ScPdCu₄ in F4̄3m, No. 216 | r2SCAN meta-GGA | volumetric mass density: 8.338 g cm⁻³ | average nearest-neighbor distance: 2.560 Å | unit-cell parameter a: 6.862 Å | average distance from Cu to its 6 nearest neighbors: 2.426 Å
Ag₂Se₂S in C2/m, No. 12 | r2SCAN meta-GGA | volumetric mass density: 5.729 g cm⁻³ | average nearest-neighbor distance: 2.400 Å | unit-cell parameter a: 16.15 Å | unit cell dimension b: 4.158 Å | c-axis lattice parameter: 7.019 Å | conventional-cell β: 93.33 degrees
Ga₄BiSb₃S₈ in R3̄m, No. 166 | r2SCAN meta-GGA | volumetric mass density: 5.103 g cm⁻³ | average nearest-neighbor distance: 2.810 Å | unit-cell parameter a: 7.987 Å | c-axis lattice parameter: 19.61 Å | average distance from Bi to its 6 nearest neighbors: 2.840 Å | average distance from Sb to its 6 nearest neighbors: 2.795 Å
MoW8Ir3Pt3Al9 in P1 | r2SCAN meta-GGA | volumetric mass density: 13.60 g cm⁻³ | average nearest-neighbor distance: 2.511 Å | unit-cell parameter a: 6.959 Å | unit cell dimension b: 6.967 Å | c-axis lattice parameter: 8.629 Å | average distance from Mo to its 12 nearest neighbors: 2.821 Å
CaIrAlGa5 in P4mm | r2SCAN meta-GGA | volumetric mass density: 6.681 g cm⁻³ | average nearest-neighbor distance: 2.605 Å | unit-cell parameter a: 4.247 Å | c-axis lattice parameter: 8.378 Å | average distance from Ga to its 5 nearest neighbors: 2.625 Å | average distance from Al to its 5 nearest neighbors: 2.600 Å
Rb₂CuAgHfTe₄ in C222, No. 21 | r2SCAN meta-GGA | volumetric mass density: 5.640 g cm⁻³ | average nearest-neighbor distance: 2.931 Å | unit-cell parameter a: 6.482 Å | unit cell dimension b: 14.97 Å | c-axis lattice parameter: 6.256 Å | average distance from Cu to its 4 nearest neighbors: 2.650 Å
KRbGeI₄ in Cmcm, No. 63 | HSE06 hybrid DFT | volumetric mass density: 3.728 g cm⁻³ | average nearest-neighbor distance: 3.140 Å | unit-cell parameter a: 8.293 Å | unit cell dimension b: 18.25 Å | c-axis lattice parameter: 8.296 Å | average distance from Rb to its 9 nearest neighbors: 3.983 Å
Mg2CdZn5O8 in Pm | r2SCAN meta-GGA | volumetric mass density: 5.169 g cm⁻³ | average nearest-neighbor distance: 1.981 Å | unit-cell parameter a: 5.667 Å | unit cell dimension b: 3.259 Å | c-axis lattice parameter: 10.88 Å | conventional-cell β: 100.0 degrees